DFT results

NaLi2LaP2(11-20) in P-3m1, #164, thickness t = 8.6 Å / DFT (PBEsol) / electron affinity: 2.58 eV